We ran r2SCAN+U on Na$_{5}$Fe$_{4}$O$_{9}$ (Imm2, orthorhombic) and found that its E$_{f}$ is -1.63 eV atom⁻¹.
When HSiBO$_{3}$ (R3, rhombohedral) is calculated with r²SCAN, the E$_{f}$ is -2.15 eV atom⁻¹.
When MgZr (P$\bar{6}$m2, hexagonal) is calculated with PBE, the E$_{f}$ is 0.06 eV atom⁻¹.
We ran PBE on CeBeSi (P63/mmc) and found that its E$_{f}$ is -0.54 eV atom⁻¹.